First-principles data

gaseous NbF4(NEtMe), name: (ethylmethylamido)tetrafluoroniobium
functional: ωB97M-V//ωB97X-D3(BJ)
change in the anion's energy on relaxing from the neutral's geometry: -0.87 eV